First-principles data

sapphire (Al2O3), La_Al, global-minimum configuration found for each charge state by HSE (remark: the supercell may bias an open shell's anisotropy; not checked against measurements) => slope of the formation energy with tensile biaxial strain in the (001) plane (charge +2, Fermi level at the valence band top) -388 meV/%, slope of the formation energy with tensile strain under uniaxial stress along [100] (charge +2, Fermi level at the valence band top, minimum over orientations) -158 meV/%, slope of the formation energy with tensile strain under uniaxial stress along [100] (charge +2, Fermi level at the valence band top, maximum over orientations) -101 meV/%
baddeleyite-type HfO2, (Sr_Hf + Cu_i) complex, global-minimum configuration found for each charge state by HSE (remark: the supercell may bias an open shell's anisotropy; not checked against measurements) => slope of the formation energy with tensile biaxial strain in the (001) plane (charge 0) -382 meV/%, slope of the formation energy with tensile strain under uniaxial stress along [100] (charge 0) -194 meV/%